compound  symmetry  system  functional  remark  result  experiment
Au$_3$Cu  Pm-3m, #221  lead incorporated on the gold sublattice (Pb$_\text{Au}$), on 1 of 24 sublattice sites  OFR2  -  density of states within about 0.4 eV of the Fermi energy 0.315 states/eV per atom  -
Hf2CoSn  P21/m  (100) surface, 10.9 Å film  optB88-vdW  -  density of states within about 0.2 eV of the Fermi energy 0.770 states/eV per atom  -
orthorhombic W3ReSe8  No. 25  Nb atom occupying a W lattice site (site 3 of 3), 1-in-6 replacement  rev-vdW-DF2  -  substitution energy E$_{sub}$ -1.30 eV  -
InGaTe  P3m1, #156  (11-20) face, thickness t = 8.3 Å  hybrid DFT (HSE06)  -  work function Φ 3.84 eV  -
Sc2Co3Al  P63/mmc  -  DFT (r2SCAN)  -  ΔH$_f$ -0.33 eV/atom  -
AgZn$_4$In  F-43m, #216  neutral vacancy on the indium sublattice (V$_\text{In}$), pure-element reservoirs, 24-atom supercell  DFT (r2SCAN)  doubtful  formation energy -0.09 eV  -
BaSr$_5$In$_2$Ga$_2$Sn$_4$  C2, #5  -  DFT (r2SCAN)  -  ΔH$_f$ -0.70 eV/atom  -
post-perovskite calcium ruthenium trioxide  -  -  MS2  doubtful: the cells may be in different spin or electronic states, so their differences needn't come from the stated change  density of states within about 0.4 eV of the Fermi energy 0.593 states/eV per atom  -
IrAl$_3$  P4$_2$/mnm, #136  platinum incorporated on the iridium sublattice (Pt$_\text{Ir}$), on 1 of 8 sublattice sites  DFT (PBEsol)  -  substitution energy E$_{sub}$ 0.32 eV  -
AuIn  P6$_3$/mmc, #194  -  HSEsol  -  calculated energy band gap 0.00 eV  AuIn (phase not stated): band gap 0 eV (a metal, no gap)
CaAgBi  P6$_3$mc, #186  (10-10) face, thickness t = 4.2 Å  DFT (r2SCAN)  -  γ$_{surf}$ 0.73 J m-2  -
Sc3Cu3SiGe2  P-62m  -  DFT (r2SCAN)  -  ΔH$_f$ -0.72 eV/atom  -
Ac2SiBr2  P-3m1  -  rVV10  doubtful  harmonic mean of the directional hole effective masses 0.569 m_0  -
Zr$_6$C$_3$O$_2$  C2/m, #12  (110) face, thickness t = 9.4 Å  DFT-LDA  -  density of states within about 0.2 eV of the Fermi energy 0.569 states/eV per atom  -
Y$_2$PtAl$_6$Ge$_4$  R-3m, #166  silicon incorporated on the germanium sublattice (Si$_\text{Ge}$) (7-fold site), on 1 of 16 sublattice sites  PET-OMat-S (machine-learned potential)  -  substitution energy E$_{sub}$ 0.19 eV  -
Sr$_2$MgIn$_2$  P4/mbm, #127  (100) face, thickness t = 7.9 Å  DFT (r2SCAN)  -  work function Φ 2.59 eV  -
CaLa$_5$  P4/mmm, #123  -  MACE-MPA-0 (machine-learned potential)  -  shear modulus (VRH average) 17.18 GPa; Young's modulus (Voigt–Reuss–Hill average) 41.81 GPa; single-crystal elastic constant C11 50.61 GPa; single-crystal elastic constant C12 3.62 GPa; single-crystal elastic constant C13 18.37 GPa; single-crystal elastic constant C33 39.84 GPa  -
Nb$_2$Ru$_6$B  Fm-3m, #225  -  DFT (PBEsol)  -  density of states within about 0.2 eV of the Fermi energy 0.696 states/eV per atom; shear modulus (VRH average) 149.7 GPa; Young's modulus (Voigt–Reuss–Hill average) 384.6 GPa; single-crystal elastic constant C11 457.9 GPa; single-crystal elastic constant C12 217.2 GPa; single-crystal elastic constant C44 173.3 GPa  -
Ca$_3$Cu$_3$Zn$_8$  C2/m, #12  gallium incorporated on the zinc sublattice (Ga$_\text{Zn}$) (5-fold site), on 1 of 16 sublattice sites  hybrid DFT (HSE06)  -  density of states within about 0.4 eV of the Fermi energy 0.355 states/eV per atom  -
Fr2NiCl6  Fm-3m  neutral Cu interstitial, 36-atom cell  rMS-RPBEl  doubtful  net spin magnetic moment per cell 1 μ_B; largest atomic spin magnetic moment 0.850 μ_B  -
CaSn2S5  Pmmn  sheet, 2 layers  N12  -  electron affinity 4.81 eV  -
CdVO3  Pnma  -  hybrid DFT (HSE06)  -  calculated largest energy gap near the Fermi level 2.878 eV; calculated energy gap between occupied and unoccupied states 2.878 eV; largest atomic spin magnetic moment 0.783 μ_B  -
MgY$_2$S$_3$  I4/mmm, #139  -  DFT (r2SCAN)  -  calculated energy band gap 0.00 eV  -
NbSnPb  Cc, #9  -  hybrid DFT (HSE06)  -  density of states within about 0.4 eV of the Fermi energy 0.424 states/eV per atom; alloy formation enthalpy from the Fddd parent compounds NbSn$_2$ and NbPb$_2$ 8.423 meV atom⁻¹  -